Simulation summary

Formula & Symmetry & Method & Result \\
\hline
Mg$_2$N$_2$Zn & #12 & PET-OMat-S (machine-learned potential) & B$_0$ 89 GPa \\
BaSnSrTe$_3$ & #12 & mTASK & effective mass of electrons 0.37 m0 \\